DFT results

| formula | space group | case | functional | computed band-gap energy [eV] |
|---|---|---|---|---|
| Ge₂Sc₂Te₅ | P3̄m1 | - | HSE06 | 1.03 |
| 4H-GeC | P63mc | +1% biaxial strain in the (0001) plane | GW (G0W0@PBE) | 2.77 |